Simulation summary

When tetragonal Na2ZnH4 in I-4 is calculated with r2SCAN, the calculated E_gap is 4.25 eV.
When tetragonal PtGaAl in P4/mbm is calculated with r2SCAN, the crystallographic density Dx is 9.53 g/cm^3, the energy relative to competing phases is 210 meV/atom, the cohesive energy of the solid is 4.64 eV atom⁻¹ and the N(EF) is 0.31 per eV per atom.
We ran a hydrogen-like model (on r2SCAN+rVV10's band mass) on K vacancy in KCdAs in P4/nmm (remark: a hydrogen-like estimate) and found that its acceptor transition level relative to the valence band maximum is 0.05 eV and its ionisation energy of the defect's deepest level with respect to the closer band edge is 0.05 eV.
We ran a learned potential, on a structure that the potential relaxed and DFT didn't on monoclinic Y9Zr4Rh4Bi13 in Cm and found that its volume of the MLFF-optimized structure without DFT optimization is 26.95 Å³/atom, its MLFF formation energy E_form of the MLFF-optimised structure without DFT re-optimisation is -0.896 eV atom⁻¹ and its machine-learned force field energy above the hull of competing phases (MLFF-optimised geometry, not optimised by DFT) is 57 meV/atom.